{"formula": "SrMg₂Sb₂", "sg": "P-3m1", "xc": "r2SCAN+rVV10", "E_f [eV/atom]": -0.9}
{"formula": "β-SnS", "sg": "Cmcm", "measured": "SnS (Pnma): formation enthalpy = -100 kJ/mol (298 K)", "xc": "r2SCAN+rVV10", "E_f [eV/atom]": -0.5}
{"formula": "HgRh2S4", "sg": "Fd-3m", "xc": "r2SCAN", "E_f [eV/atom]": -0.5}
{"formula": "Mn₃₁CrN₃₂", "sg": "I4/mmm", "xc": "r2SCAN", "E_f [eV/atom]": -0.6}